Simulation summary

Compound	Symmetry	Functional	Result
Ca₃In₂Ga	P-3m1	r2SCAN	magnitude of the Ga quadrupole coupling constant 3.11 MHz; max. NQR freq. (Ga) 1.56 MHz
RbKSi₂O₅	P2₁/c	r2SCAN	magnitude of the K quadrupole coupling constant 3.75 MHz; max. NQR freq. (K) 1.88 MHz
RbCu2H3Se2O10	C2/m	r²SCAN+U	magnitude of the Cu quadrupole coupling constant 108 MHz; max. NQR freq. (Cu) 54.8 MHz; EFG Vzz (Se) -5.17 ×10²¹ V/m²; selenium electric field gradient (EFG) asymmetry parameter 0.83
K₃CuTe₂	R-3c	r²SCAN+rVV10	magnitude of the Cu quadrupole coupling constant 46.5 MHz; max. NQR freq. (Cu) 23.2 MHz; EFG Vzz (Te) 14.2 ×10²¹ V/m²; tellurium electric field gradient (EFG) asymmetry parameter 0.00
CaNiAl₅	P4/mmm	r2SCAN	magnitude of the Ni quadrupole coupling constant 2.90 MHz; max. NQR freq. (Ni) 1.45 MHz
Ca₂MgIn₈	P4/mmm	r2SCAN	magnitude of the Mg quadrupole coupling constant 1.02 MHz; max. NQR freq. (Mg) 0.305 MHz
CaTi₄(AsO₄)₆	R-3	r2SCAN	magnitude of the As quadrupole coupling constant 19.6 MHz; max. NQR freq. (As) 11.3 MHz
Ta₃PdCu	I4mm	r2SCAN	magnitude of the Cu quadrupole coupling constant 2.38 MHz; max. NQR freq. (Cu) 1.19 MHz
BaGa₂GeSe₆	P1	r²SCAN+rVV10	magnitude of the Ge quadrupole coupling constant 4.88 MHz; max. NQR freq. (Ge) 0.794 MHz
Hf₂ZrNiPd₃As₄	Pm	r2SCAN	magnitude of the Ni quadrupole coupling constant 3.27 MHz; max. NQR freq. (Ni) 1.74 MHz
K₄Au₂SbAs	Amm2	r²SCAN+rVV10	magnitude of the As quadrupole coupling constant 73.4 MHz; max. NQR freq. (As) 37.0 MHz
ScMg₂Hf	P4mm	r2SCAN	magnitude of the Hf quadrupole coupling constant 1024 MHz; max. NQR freq. (Hf) 219 MHz